A Fe-for-Ni substitution in B20 nickel monosilicide (P2_13) (sublattice concentration 1/16) was studied in rMS-RPBEl (remark: doubtful: it includes the strain energy of another functional's geometry), where its substitution energy equals -0.56 eV.

Within r²SCAN, the neutral Pd vacancy (next to 11 Cu and 1 Pd) in Pd3Cu13 (Amm2) (periodic cell with 32 atoms) is found to have a density of states within about 0.4 eV of the Fermi level of 0.299 states/eV per atom.

Within PBEsol, Cu2BiO4 (I4_1/a) is found to have a magnetic moment of 0.05 μB per atom.

Within HSE06, Zr10AlSnSb4 (C2) is found to have a density of states within about 0.4 eV of the Fermi level of 0.539 states/eV per atom.

The (10-11) surface of Li2CaAg2P2 (R-3m) (7.3 Å thick) was studied in HSE06, where its calculated band gap equals 0.96 eV.

The (100) surface of Cs3TaO4 (I-42m) (9.2 Å film) was studied in HSE12s, where its calculated band gap equals 3.69 eV.

Within HSE06, the (100) surface of ordered In0.4Al0.6N (C2) (3.6 Å thick) is found to have a mean distance to the nearest neighbour of 1.913 Å, a distance between the film's outermost nuclei of 2.832 Å and a shortest distance between two atoms of 1.686 Å.

Hf2AgCu (P4mm) was studied in BLYP, where its density of states within about 0.2 eV of the Fermi level equals 0.536 states/eV per atom and its mean Fermi velocity equals 4.836 10⁵ m/s.

Ru substituting for Ga in zinc-blende GaP (F-43m) (1 in 27) was studied in r2SCAN+rVV10 (remark: doubtful), where its substitution energy equals 1.69 eV.

Within r²SCAN, the neutral Ir vacancy (4-fold site) in CaIr2Sn2 (P4/nmm) (periodic cell with 30 atoms) is found to have a density of states within about 0.4 eV of the Fermi level of 0.478 states/eV per atom.

Within OFR2, a neutral Te vacancy (site 3 of 3) in W2Mo2S5Te3 (P3m1) (48-atom cell, from the pure elements) (remark: doubtful: it includes the strain energy of another functional's geometry) is found to have a formation energy of 1.90 eV.

Within PBEsol, a neutral native Sb interstitial in In3Ga3P4Sb2 (P1) (periodic cell with 36 atoms) is found to have a density of states within about 0.4 eV of the Fermi level of 0.151 states/eV per atom.